DFT results

B2GP-PLYP-D3(BJ)//ωB97X-D3(BJ) run on gas-phase dissociative electron attachment e⁻ + BCl2(dmae) → BCl(dmae)⁻ (as loosely held pieces) + Cl, dmae: 2-dimethylaminoethoxo (remark: not checked against measurements) finished: thermochemical onset at 0 K = 4.40 eV
rev-vdW-DF2//r²SCAN+rVV10 run on O-covered Cu(111) at a coverage of 9.1 O atoms/nm², starting from the clean surface, removal of one surface atom as Cu(g), periodic surface cell, 0.66 nm² in area (remark: not checked against measurements; a rebuilt layer, which a real surface needn't reach; an upper bound) finished: E_removal (easiest site found, any ligands from the surface) = 3.74 eV
DFT-PBEsol run on asymmetric 48.9° grain boundary (1 -4 0)/(-10 -2 7) (Σ51) in CsCl-type RhAl (remark: not checked against measurements) finished: grain boundary energy = 1.8 J/m^2
ωB97M-V//ωB97X-D3(BJ) run on fragmentation of gaseous BF⁺ to B⁺ and neutral F (remark: not checked against measurements) finished: 0 K dissociation energy = 5.05 eV
scalar-relativistic r²SCAN run on an isolated pair of neutral Be and Hg atoms, lowest electronic state found finished: highest occupied molecular orbital energy at a separation of 0.15 Å = -5.83 eV, highest occupied molecular orbital energy at a separation of 0.2 Å = -5.91 eV, highest occupied molecular orbital energy at a separation of 0.25 Å = -5.97 eV, highest occupied molecular orbital energy at a separation of 0.3 Å = -5.81 eV, highest occupied molecular orbital energy at a separation of 0.35 Å = -5.53 eV, highest occupied molecular orbital energy at a separation of 0.4 Å = -5.35 eV
hybrid DFT (HSE06) run on wurtzite gallium nitride, Pd incorporated on the Ga sublattice, global-minimum configuration found for each charge state (remark: not checked against measurements) finished: lowest eigenvalue of the elastic dipole tensor in charge state 0 (positive for lattice expansion) = 6.4 eV, median of the three elastic dipole tensor eigenvalues for the defect with charge 0 (positive when the crystal tends to expand) = 6.4 eV, maximum eigenvalue of the elastic dipole tensor Pij for q = 0 (positive = expansive) = 6.8 eV
transition-state theory on rev-vdW-DF2//r²SCAN+rVV10 run on bare Co(0001), reaction MoOF4 → MoOF3* + F*, 0.84 nm² cell, gas at 10 Pa (remark: this method missed its lab check on sticking probabilities; no saddle was found; the adsorbed molecule has a nearly broken bond; the product can fall back, so it assumes a further step that takes 1 s) finished: log10(r_net / s⁻¹) per site at 150 °C, competing reactions neglected = 4.0, log10(r_net / s⁻¹) per site at 250 °C, competing reactions neglected = 1.0, log10(r_net / s⁻¹) per site at 350 °C, competing reactions neglected = -1.3, log10(r_net / s⁻¹) per site at 450 °C, competing reactions neglected = -2.9
hybrid DFT (HSE06) run on zinc-blende gallium arsenide, Na in an interstitial position, lowest-energy state along the hop path (remark: the same calculation in r2SCAN missed its lab check) finished: defect relaxation volume in charge state +1 at EF = E_VBM = 16.2 Å3, ΔV_rel (q = +1, EF = EC) = 35.0 Å3
RPBE//rev-vdW-DF2 run on CH2C(O)CHC(CH)O + O → CH2C(O)CHC(C)O + OH reaction with all species adsorbed on Ru(0001) (remark: not checked against measurements) finished: reaction energy at infinite separation of the adsorbed species = 0.47 eV
r²SCAN+rVV10 run on O2 on 1 ML OH-capped 4H-SiC(0001) (one OH atop each top Si), molecularly adsorbed at 1.02 per nm² (remark: an idealized termination) finished: closest nonbonded contact between adsorbate O and surface H = 2.50 Å, largest O-O bond length change, adsorbed minus free molecule = 0.000 Å
hybrid DFT (HSE06) run on single N-for-O substitution in an amorphous oxide with cation composition In:Ga:Zn = 3:1:1, O site, first coordination shell in the undefected structure: 3 In at 2.03, 2.06, 2.09 Å (remark: a learned potential made the glass; not checked against measurements, and a related check on crystals missed; the RPA puts such levels lower in energy; one site in one model) finished: (+/-) thermodynamic transition level below the conduction band edge = 0.17 eV
HSE06 on r²SCAN geometries run on In2O3 in the amorphous state, O atom (neighbours In at 2.14 Å (which has 5 O), In at 2.14 Å (5 O), In at 2.22 Å (5 O); 2.38 Å from the defect) at an O vacancy (charge +1; the missing O was bonded to 4 In; nearest metals In at 1.9 Å, In at 2.2 Å, In at 2.2 Å, In at 2.7 Å and In at 4.0 Å) (remark: not checked against measurements; a learned potential made the glass; it may ionize in a larger cell; this form is never the stable one in HSE06) finished: isotropic component of the ¹⁷O hyperfine tensor = -29.3 MHz, principal value of A(¹⁷O) with the smallest magnitude = -20.9 MHz, principal ¹⁷O hyperfine coupling constant of intermediate magnitude = -21.4 MHz, ¹⁷O hyperfine principal value (largest in magnitude) = -45.6 MHz
r²SCAN on r²SCAN+rVV10 geometries run on clean (010) face of orthorhombic NiSi (Pnma, shortest axis b), surface Si atom (bonded to 4 Ni and Si, and to C and Co of the adsorbate; 0.1 Å above the adsorbate-free surface's top heavy atom) beside intact adsorbed CoCp(CO)2, areal coverage of 0.89 per square nanometer (remark: the thin slab distorts; the surface is metastable, as it has a lower form; partly dissociated, with a bond stretched by over 18%; a bond of the surface opens) finished: ground-state q_Bader(Si) = 0.79 e, atoms-in-molecules (AIM) charge on Si with the core vacancy present and its charge counted = -0.06 e
DFT (r2SCAN) run on c-silicon, complex of C in an interstitial position and a substitutional N impurity, charge -1, C1 symmetry, local vibrational mode: the highest of 5 finished: mode kinetic energy fraction on the defect N = 0.77, mode KE fraction on one Si (1.75 Å from defect N) = 0.10, mode KE fraction on one Si (1.77 Å from defect N) = 0.07, mode KE fraction on one Si (1.78 Å from defect N) = 0.05, angle between ⟨111⟩ and the displacement of the defect N atom = 6 degrees
ωB97M-V//r²SCAN+rVV10 run on fluorinated (-111)-oriented slab of monoclinic HfO2 with 18.3 × 10¹⁴ fluorine atoms per cm², etch step *HfF4 + *O + HF(g) + H2O(g) → *HfF4-F + *O-H + H2O(g) (HF splitting its H-F bond over HfF4 and O, with H2O as the proton's relay), seven-coordinate hafnium site, initial bond distances 1.96, 1.98, 2.22 Å to oxygen and 2.01, 2.05, 2.14, 2.34 Å to fluorine, 1.31 nm² cell (remark: not checked against measurements; a barrierless path may exist; a better way to the gas may need less; a higher saddle may lie on the way; a lower path may exist; no saddle was found; other bonds change too; the surface is metastable, as it has a lower form) finished: energy barrier from the start of the reaction path = 2.46 eV
DFT (r2SCAN) run on a-InGaO (In:Ga = 3:1), O atom (bonded to 3 In and 1 Ga; 2.36 Å from the defect) at an O vacancy (charge +2; the missing O was bonded to 3 In and 1 Ga; nearest metals Ga at 1.9 Å, In at 2.3 Å, In at 2.5 Å, In at 2.5 Å and In at 3.4 Å) (remark: not checked against measurements; a learned potential made the glass; includes a lasting rearrangement of the glass; without the cell's charged background, about 0.2 eV higher per unit of positive charge; with the core hole its sign may differ) finished: initial-state O 1s core-level binding energy shift relative to the O average in the defect-free film = 0.02 eV, ΔEB(O 1s, initial state) with respect to the same site in the defect-free cell = -0.60 eV